Al1 Ga2 O6 Sc1 (No. 12) | HSE06+BSE | RI at 589 nm (incl. excitons): 2.063
10H-carborundum (No. 156) | HSE06+BSE | RI at 589 nm (incl. excitons): 2.643; vs experiment: SiC (α, wurtzite, P63mc): refractive index 2.7 (at 420 nm, close to bandgap wavelength)
Ge1 O6 Sc2 Zn1 (No. 148) | HSE06+BSE | RI at 589 nm (incl. excitons): 2.135
Ga1 O3 Si1 (No. 162) | HSE06+BSE | RI at 589 nm (incl. excitons): 1.864
Mg₂SiO₄ (dimagnesium silicate) (No. 164), +1.5% biaxial strain in the (0001) plane | G0W0+BSE | RI at 589 nm (incl. excitons): 1.667; vs experiment: unstrained Mg2SiO4 (forsterite): refractive index 1.67 (at 589 nm, single value for birefringent crystal)
gahnite (zinc aluminate), -2% biaxial strain in the (110) plane | HSE06+BSE | RI at 589 nm (incl. excitons): 1.824; vs experiment: unstrained ZnAl2O4 (gahnite, Fd-3m): refractive index 1.8 (at 589 nm)
ScAlN2 (Pmc21) | HSE06+BSE | RI at 589 nm (incl. excitons): 2.490
Ca1 O3 Sr2 (No. 164) | G0W0+BSE | RI at 589 nm (incl. excitons): 1.954
MgAl2O4 spinel (Fd-3m), +2.4% uniaxial strain along [111] | HSE06+BSE | RI at 589 nm (incl. excitons): 1.783; vs experiment: unstrained MgAl2O4 (cubic spinel, Fd-3m): refractive index 1.72 (ceramic)
Al1 B2 N3 (No. 8), -3% uniaxial strain along [100], other dimensions held | HSE06+BSE | RI at 589 nm (incl. excitons): 2.339
ZrGeO₄ (zirconium orthogermanate) (No. 65), +0.75% biaxial strain in the (001) plane | HSE06+BSE | RI at 589 nm (incl. excitons): 2.143
cubic perovskite caesium magnesium chloride | HSE06+BSE | RI at 589 nm (incl. excitons): 1.868
Be2SiCN4 (I212121) | HSE06+BSE | RI at 589 nm (incl. excitons): 2.159
SrGa₂O₄ (strontium gallate) (No. 62) | HSE06+BSE | RI at 589 nm (incl. excitons): 2.020
orthorhombic zinc germanium dinitride (No. 33), +2% uniaxial strain along [100] | HSE06+BSE | RI at 589 nm (incl. excitons): 2.472; vs experiment: ZnGeN2 (Pna21): refractive index 2.46 (film, at 632.8 nm, along c, ellipsometry)
I4 K1 Na1 Tl2 (No. 10) | G0W0+BSE | RI at 589 nm (incl. excitons): 2.198